Crystal; Space group; Case; Functional; net magnetic moment μ [μ_B/atom]
intermetallic MgCo3Al2(110); P4/mmm; 8.1 Å thick; DFT-LDA; 0.23